alpha-HgI2 (space group P42/nmc) / HSE06 + spin-orbit coupling / σ/τ (undoped, 900 K): 8.1e-05 ×10¹⁸ per Ω m s